AlCl3 adsorbed on a full inhibitor layer of (dimethylamino)trimethylsilane (bound by SiMe3(NMe2) + H* → SiC3H9* + C2H7N; 2.8 per nm²), less one molecule per cell, on amorphous SiO2 surface with an OH density of 4.1 nm⁻² (A = 1.45 nm² per cell) was studied in transition-state theory on rev-vdW-DF2//r2SCAN+rVV10 (remark: not checked against measurements; one patch of a glass that a learned potential made; the slab has a lower form; with estimated vibrations), where its activation energy of non-dissociative desorption at 250 °C (Arrhenius) equals 1.32 eV, its log10(k_des/s⁻¹) for molecular desorption at 150 °C equals 2.4, its log10(k_des/s⁻¹) for molecular desorption at 250 °C equals 5.5 and its log10(k_des/s⁻¹) for molecular desorption at 350 °C equals 7.5.